DFT results

r²SCAN run on Hf7Cu10 [Cmce] finished: shear modulus = 60 GPa, Young's modulus = 158 GPa
PBEsol run on monoclinic Zr8C4N3 [C2/m] finished: shear modulus = 155 GPa, Young's modulus = 379 GPa
r²SCAN run on tetragonal NbScSb [I4/mmm] finished: shear modulus = 50 GPa, Young's modulus = 131 GPa
r²SCAN+rVV10 run on half-Heusler CoNbSb finished: shear modulus = 60 GPa, Young's modulus = 162 GPa
r²SCAN run on cubic CaB6 [Pm-3m] finished: shear modulus = 92 GPa, Young's modulus = 231 GPa; vs experiment: Young's modulus 451.11 GPa (293 K)
r²SCAN run on orthorhombic Mo3Ti3B4 [Amm2] finished: shear modulus = 183 GPa, Young's modulus = 442 GPa
r²SCAN+rVV10 run on rhombohedral Lu4Sr3O9 [R3] finished: shear modulus = 58 GPa, Young's modulus = 150 GPa
r²SCAN run on Cu16OsMo7O32 [P1] finished: shear modulus = 19 GPa, Young's modulus = 51 GPa